## Bi2S3 [P-1], neutral S vacancy (6-fold site), 30-atom cell, Bi-rich
MACE-MPA-0 (machine-learned potential) results
formation energy: 1.27 eV

## tetragonal ordered Si1.5Ge0.5C [P-4m2], F_i^{×}, pure-element reservoirs, 48-atom supercell
HSE06 results
remark: doubtful: it includes the strain energy of another functional's geometry
formation energy: -1.77 eV

## trigonal ordered Ba0.5Sr0.5Al2O4 [P-31m], V_O^{×} (4-fold site), pure-element reservoirs, 42-atom supercell
r2SCAN+D3(BJ)-ATM results
formation energy: 6.75 eV

## Ba3Ta2TiO9 [P-3m1], neutral Ta vacancy, 45-atom cell, from the pure elements
LDA results
remark: doubtful: it includes the strain energy of another functional's geometry
formation energy: 2.83 eV

## TaNb3W2C3 [P3m1], neutral W-on-Ta antisite, 36-atom cell, from the pure elements
LDA results
remark: doubtful: it includes the strain energy of another functional's geometry
formation energy: 0.97 eV

## tetragonal Nb2Ru3In [P4/mmm], Ru_In^{×}, pure-element reservoirs, 24-atom supercell
BEEF-vdW results
remark: doubtful: it includes the strain energy of another functional's geometry
formation energy: 1.61 eV

## FeNi3S4 [P-43m], neutral Fe vacancy, 32-atom cell, from the pure elements
GGA-PBEsol results
formation energy: 2.14 eV

## tetragonal La2Pd3InSn4 [P-4m2], In_i^{×}, pure-element reservoirs, 30-atom supercell
MS-B86bl results
remark: doubtful: it includes the strain energy of another functional's geometry
formation energy: 3.36 eV

## LaZnSi [P63/mmc], neutral Si interstitial, 36-atom cell, from the pure elements
vdW-DF-cx results
remark: doubtful: it includes the strain energy of another functional's geometry
formation energy: 0.43 eV

## Sn3Si13 [Cm], neutral Sn vacancy (site 1 of 3), 32-atom cell, Si-rich
optB88-vdW results
remark: doubtful: it includes the strain energy of another functional's geometry
formation energy: 2.41 eV

## hexagonal Y8Ni [P-62m], Y_i^{×}, 27-atom simulation cell, Ni-rich chemical potentials
N12 results
remark: doubtful: it includes the strain energy of another functional's geometry
formation energy: 1.52 eV

## tetragonal YRhAu2 [P4/mmm], B_i^{×}, pure-element reservoirs, 32-atom supercell
HSE06 results
remark: doubtful: it includes the strain energy of another functional's geometry
formation energy: 1.20 eV

## orthorhombic caesium lead iodide (CsPbI3) [Cmcm], V_Cs^{×}, pure-element reservoirs, 30-atom supercell
r²SCAN results
formation energy: 4.41 eV

## trigonal Mg3Cd3S4Te2 [P3m1], V_Cd^{×} (next to 3 S and 1 Te), pure-element reservoirs, 48-atom supercell
HSE06 results
remark: doubtful: it includes the strain energy of another functional's geometry
formation energy: 3.60 eV

## In5Al2As7 [I-4m2], neutral As vacancy (site 3 of 4), 28-atom cell, from the pure elements
r²SCAN results
formation energy: 3.26 eV

## tetragonal ZrNiGe2 [P4/nmm], V_Zr^{×}, pure-element reservoirs, 32-atom supercell
GGA-PBEsol results
formation energy: 3.84 eV